First-principles data

According to HSE03, ScAgCd2 in Fm-3m has a C44 of 56.61 GPa and a polycrystalline Poisson's ratio ν (Hill average) of 0.347.